Simulation summary

Calculations on W substituting for Zr in free-standing monolayer 1T-ZrS2 with hybrid DFT (HSE06) (remark: such sites, shapes and spins missed their lab check) yield a net spin polarization N_↑ − N_↓ in the +2 charge state of 0.0 μB, a nearest-neighbor W–S distance in charge state +2 of 2.27 Å, a Bader net charge on tungsten in charge state +2 of 2.03 e, a net spin polarization N_↑ − N_↓ in the +1 charge state of 1 μB, a net spin polarization N_↑ − N_↓ in the 0 charge state of 2 μB and a nearest-neighbor W–S distance in charge state 0 of 2.45 Å.
Calculations on substitutional defect Be_In in an unsupported InSe sheet one monolayer thick with hybrid DFT (HSE06) (remark: such sites, shapes and spins missed their lab check) yield a net spin polarization N_↑ − N_↓ in the -1 charge state of 0.0 μB, a nearest-neighbor Be–Se distance in charge state -1 of 2.28 Å and a Bader net charge on beryllium in charge state -1 of 1.53 e.